{"formula": "a free-standing (101) film of 5 cation layers cut from tetragonal (P42/nmc) HfO2", "case": "indexed on a 3.6 × 3.6 × 5.2 Å cell, with 5 H2O taken up on each face per 45 Å² cell", "xc": "PBEsol on r2SCAN+rVV10 geometries", "remark": "not checked against measurements; it may have no barrier to the lower form; only metastable", "energy relative to the bulk monoclinic (P21/c) phase and free H2O at 0 K [meV per cation]": -51.0}
{"formula": "unsupported (1̄11) nanosheet comprising 5 cationic layers of m-ZrO₂ (P21/c)", "case": "after adsorption of 6 H₂O per 44 Å² on each of the two surfaces", "xc": "PBEsol on r2SCAN+rVV10 geometries", "remark": "not checked against measurements", "energy relative to the bulk monoclinic (P21/c) phase and free H2O at 0 K [meV per cation]": -267.6}
{"formula": "unsupported (1̄11) nanosheet comprising 5 cationic layers of m-Hf₀.₅Zr₀.₅O₂ (P21/c)", "case": "cations ordered in alternating Hf and Zr planes, 3 H₂O per surface, in-plane cell area 44 Å²", "xc": "r2SCAN on r2SCAN+rVV10 geometries", "remark": "not checked against measurements", "energy relative to the bulk monoclinic (P21/c) phase and free H2O at 0 K [meV per cation]": -38.8}